We ran DFT (r2SCAN) on a substitutional sulfur impurity (SSi) in diamond cubic elemental silicon (Fd-3m, #227) (uncharged) (remark: rough, as its electronic state depends on the k-points) and found that its distance of the sulfur atom from its nominal lattice position is 0.01 angstrom.